Simulation summary

Ca2Bi10O17 (P1), interstitial Cu by the study of a defect (r2SCAN+rVV10, against HSE06's band edges) -> defect's formation energy in mid-gap, under the growth that favours it 0.68 eV, mid-gap cost of interstitial Cu from its element 0.68 eV